First-principles data

Crystal & System & Functional & Remark & ²⁷Al nuclear quadrupole coupling constant (NQCC) [MHz] & Atomic spin population (Voronoi partitioning) [electrons] \\
\hline
theta-Al2O3 & vacancy-vacancy pair (VO–VAl), charge 0, spin 1/2, on the Al site with 4 O at a mean 1.77 Å and the O site with 3 Al at a mean 1.83 Å, about Cs symmetry, nucleus: Al with 6 O at 1.85 to 2.04 Å, 1.89 Å from the atom with the most spin, mean of 2 alike & DD-PBE0 on HSE06 geometries & - & 3.49 & -0.005 \\
AlN & substitutional oxygen on the nitrogen site (ON), charge 0, spin 1/2, about Cs symmetry, nucleus: Al with 4 N at 1.87 to 1.91 Å, 3.11 Å from the atom with the most spin, mean of 2 alike & DD-PBE0 on HSE06 geometries & this charge is never the stable one & 1.99 & 0.011 \\
α-quartz SiO2 & carbon-aluminum pair (CSi–AlSi), charge +1, spin 1, about C1 symmetry, nucleus: Al with 4 O at 1.68 to 1.81 Å, part of the defect, 3.56 Å from the atom with the most spin & PBEsol on HSE06 geometries & - & -10.9 & -0.008 \\